ZnTe (F$\bar{4}$3m); HSE06@PBE; calculated band gap 2.21 eV [measured: band gap 2.26 eV (bulk)]
rock-salt KH; HSE06@PBE; calculated band gap 4.51 eV
Ta$_3$Au (Pm$\bar{3}$n), at the lattice parameters of Zr$_3$Au; r2SCAN; calculated band gap 0.00 eV [measured: unstrained Ta3Au (A15, Pm-3n): band gap 0 eV (a metal, no gap)]
CaRh$_2$P$_2$ (I4/mmm); PBEsol; calculated band gap 0.00 eV